{"compound": "monoclinic LiMgAlSi₃As₆", "space_group": "No. 4", "method": "HSEsol", "calculated least direct gap [eV]": 1.63, "calculated band gap with spin-orbit coupling [eV]": 1.58, "density [g/cm³]": 3.76, "energy above competing phases [meV/atom]": 24}
{"compound": "4H(b)-TaSe₂(0001)", "method": "r²SCAN+rVV10", "surface energy [J/m2]": 0.21}
{"compound": "tetragonal La₃AsS₂", "space_group": "No. 139", "method": "a learned potential, quasi-harmonic to first order, on a structure that the potential relaxed and DFT didn't", "mean linear thermal expansion at 300 K by a learned potential [10⁻⁶/K]": 9.3, "mean linear thermal expansion from 300 to 1000 K by a learned potential [10⁻⁶/K]": 9.7, "mean Grüneisen parameter at 300 K by a learned potential": 1.57, "thermal pressure coefficient at 300 K by a learned potential [MPa/K]": 2.35, "thermal expansion along a at 300 K by a learned potential [10⁻⁶/K]": 9.5, "thermal expansion along b at 300 K by a learned potential [10⁻⁶/K]": 9.5}
{"compound": "Li3SbO4", "space_group": "I-43m", "method": "DFT-r2SCAN", "energy of formation [eV/atom]": -1.98}
{"compound": "orthorhombic Sr₃GeO", "space_group": "No. 62", "system": "hydrogen interstitial defect", "method": "r²SCAN+rVV10, against HSE06's band edges", "defect's deepest level, from the nearer band edge [eV]": 0.28, "defect's donor level, below the conduction-band bottom [eV]": 0.28, "defect's acceptor level, above the valence-band top [eV]": 0.45, "formation energy of interstitial H⁺ at the valence-band top [eV]": 0.61}
{"compound": "monoclinic WAl₃(315̄)", "space_group": "No. 12", "method": "DFT-r2SCAN", "work function [eV]": 4.52}
{"compound": "Mg4InGa7Te16", "space_group": "P-4", "system": "(001) surface", "method": "DFT-r2SCAN", "remark": "may be polar", "surface energy [J/m2]": 0.55}
{"compound": "monoclinic Na₃Co₇O₁₄(010)", "space_group": "No. 8", "method": "r²SCAN+U+rVV10", "surface energy [J/m2]": 1.87}
{"compound": "monoclinic Ba₂SrIn₂O₆(010)", "space_group": "No. 15", "method": "DFT-r2SCAN", "ionization energy [eV]": 3.63}
{"compound": "orthorhombic Gd₃NSe₃", "space_group": "No. 62", "method": "r²SCAN+rVV10", "density [g/cm³]": 7.30, "energy above competing phases [meV/atom]": -8, "cohesive energy [eV/atom]": 5.80}
{"compound": "Ba2CBi", "space_group": "Pbam", "method": "r²SCAN+rVV10", "density [g/cm³]": 5.37, "cohesive energy [eV/atom]": 4.38}
{"compound": "hexagonal Zr₃Pt₂N₂", "space_group": "No. 194", "method": "DFT-r2SCAN", "shear modulus [GPa]": 79, "Young's modulus [GPa]": 210}